Simulation summary

hydrogenated amorphous SiCN with 39 atomic percent hydrogen (simulated as Si36N22C28H54), reaction Si-C + HBr → Si-Br + H-C of one molecule with one Si-C bond, at one 1.87 Å bond picked for a low product, with the attacked Si bonded to 1 H, 1 N and 2 C, and the leaving C to 4 Si at angles of 104°, 108° and 129° to the bond by transition-state theory on r²SCAN+rVV10 (remark: not checked against measurements; the glass is a bond-switching model; the highest of 2 saddles; no tunnelling or back reaction) -> log10 of the frequency factor in s⁻¹ at 900 °C, zero-point term included 11.9